| Crystal | Symmetry | System | Theory | Result |
|---|---|---|---|---|
| monoclinic Al4Si2SeS | C2, No. 5 | - | HSE | calculated band gap 1.68 eV |
| tetragonal Cu5Cd2Al | I4/mmm, No. 139 | - | MACE-MPA-0 (machine-learned potential) | volume 14.3 Å³/atom |
| tetragonal Pb2AlTaO6 | P4/mmm, No. 123 | P4/mmm order with 33% unlike pairs | DD-r2SCANH | calculated band gap 2.90 eV |
| tetragonal UCoGa5 | P4/mmm, No. 123 | - | r²SCAN | energy of formation -0.31 eV/atom |